When the reaction Ir(Me-amd)(CO)2* → Ir(Me-amd)(CO)* + CO* on Ir(111) precovered with 5.6 NH per nm² (1.61 nm² cell, Me-amd: N,N'-dimethylacetamidinate) is calculated with rev-vdW-DF2 (remark: the layer has a lower arrangement that the search missed; the saddle has no imaginary mode on a rigid slab; the layer rearranges into a higher form than its reference, and a lower one may exist; the search may have missed a lower arrangement of the layer), the Ir-C distance in the transition state (breaking bond) is 3.29 Å, the net Bader charge on the adsorbate in the transition state is -0.54 e and the zero-point correction to the forward barrier is -0.04 eV.